Compound  Symmetry  Method  Hyperbolic spectral bandwidth Δ(ħω) [eV]  Average interband ε₂ between 800 and 2500 nm
Ga5 Pt1 Zr1  P4/mmm, tetragonal  r²SCAN  0.00  34